Simulation summary

GW (G0W0@r2SCAN) run on tetragonal copper cadmium germanium selenide, under biaxial strain of -1.2% in the (001) plane finished: calculated bandgap energy = 0.35 eV; vs experiment: unstrained Cu2CdGeSe4 (α, stannite type, I-42m): band gap = 1.2 eV